Calculated properties

Formula, System, Functional, Remark, Result
oxygen interstitial close to the amorphous SiO2/amorphous InGaZnO4 interface, "a-InGaZnO4, 4.7 Å from interface 1, neighbours 1 Ga + 1 In + 1 O at q = +2, 2 Ga + 2 In at q = -2", TASK, one site in one model; one charge is only metastable; the glass itself may hold the carrier; the defect moves or rebonds away from this site; its depth differs with its charge; the same calculation in HSE06 missed its lab check, "E_t − E_v (+2/0), a-InGaZnO4 -0.06 eV; E_t − E_v (+1/0), a-InGaZnO4 -0.06 eV"
N_O defect near the interface between amorphous Al2O3 and the amorphous InGaZnO4 beneath it, 2.5 angstroms inside the InGaZnO4 (amorphous) from interface 1, HISS, one site in one model; a metastable level in HSE06; the glass itself may hold the carrier; includes a wider rearrangement of the stack; the same calculation in HSE06 missed its lab check, "E_t − E_v (+5/+4), a-InGaZnO4 2.71 eV"